Calculated properties

Q: What does transition-state theory on r²SCAN+rVV10 give for the reaction O-[C3H9Si]* + Ru(acac)3 → O-Ru(acac)2* + [C3H9Si]acac (Ru(acac)3 = tris(acetylacetonato)ruthenium) at a full inhibitor layer of (dimethylamino)trimethylsilane (bound by SiMe3(NMe2) + H* → SiC3H9* + C2H7N; 2.8 per nm²) on OH-terminated amorphous SiO2 (4.1 OH nm⁻²) (in-plane cell area 1.45 nm², pressure of the gas 10 Pa) (remark: not checked against measurements; crowded by its periodic images; from a constrained structure, not a true saddle; one patch of a glass that a learned potential made; the final products' energy is unknown; the slab has a lower form; with estimated vibrations)?
A: The log10 of the net rate per site in s⁻¹, ignoring competing reactions (150 °C) is -44.9, the log10 of the net rate per site in s⁻¹, ignoring competing reactions (250 °C) is -37.3 and the log10 of the net rate per site in s⁻¹, ignoring competing reactions (350 °C) is -32.1.

Q: What does ωB97M-V without VV10//ωB97X-D3(BJ) give for gaseous SiI(NMe2) (name: (dimethylamido)iodosilicon) (remark: not checked against measurements)?
A: The mean static electronic polarizability is 15.4 Å³.